Computed values

| compound | symmetry | system | functional | remark | result | experimental value |
|---|---|---|---|---|---|---|
| Zn12Si5GeO24 | P1 | - | hybrid DFT (HSE06) | - | conduction-band effective mass 0.38 m₀ | - |
| A15 RhNb₃ | - | Zr_Nb, 1 in every 24 substituted | hybrid DFT (HSE06) | - | density of states within about 0.4 eV of the Fermi energy 0.524 states/eV per atom | - |
| Be2H3BO5 | P1 | sheet, 1 layer | HSE12s | - | calculated lowest direct bandgap 5.019 eV | - |
| Zr5TiZn4 | P4/mmm | neutral Ti vacancy, 40-atom cell | DFT (r2SCAN) | doubtful: the result may have an error that comes from the set-up or the analysis | mean radial displacement of the defect's first coordination shell (positive outward) -0.074 Å | - |
| GeTe (germanium telluride) | R-3m | - | DFT (LDA) | - | density of states within about 0.2 eV of the Fermi energy 0.068 states/eV per atom | - |
| cinnabar-type mercury selenide | - | Bi_Se, 1 in every 12 substituted | HSEsol | - | calculated largest gap near EF 0.364 eV; calculated energy separation between the highest filled and lowest empty states 0.364 eV; net μ_spin per cell 0.982 μB; maximum site-projected spin moment 0.307 μB | undoped HgSe (F-43m): band gap 0.0 eV (zero-gap material) |
| Ga₅In₃P₇As | Pmm2 | neutral v_In (site 1 of 3), 32-site supercell | AM05 | doubtful | net μ_spin per cell 0.331 μB; maximum site-projected spin moment 0.066 μB | - |
| Sc3BiSbTe | C2 | - | MACE-MPA-0 (machine-learned potential) | - | Voigt–Reuss–Hill shear modulus 37.62 GPa; E_Hill 93.55 GPa; Γ-point frequency of the computational cell's topmost phonon branch 197.1 cm-1; mixing energy relative to Sc₃Sb₂Te and Sc₃Bi₂Te in the C2/c structure 1.615 meV atom⁻¹; VRH Poisson's ratio 0.243; polycrystalline longitudinal elastic wave velocity vl 4.207 km s⁻¹ | - |
| Mo₃TaCN | Imm2 | (100)-oriented surface, 4.3 Å thin film | DFT-PBEsol | - | calculated band gap 0.00 eV | - |
| Ir₃Ba₂O₉ | I23 | - | DFT-PBEsol | - | density of states within about 0.4 eV of the Fermi energy 0.539 states/eV per atom | - |
| Mo₇Nb₉ | Pm-3m | Zr_Nb (next to 8 Nb), 1 in every 18 substituted | DFT (r2SCAN) | - | density of states within about 0.4 eV of the Fermi energy 0.800 states/eV per atom | - |
| PtCoMo₆ | P4/mmm | neutral Co_Mo (next to 2 Co, 8 Mo and 2 Pt), 32-atom host supercell, chemical potentials taken from the elemental phases | hybrid DFT (HSE06) | doubtful: it includes the strain energy of another functional's geometry | defect formation energy 0.48 eV | - |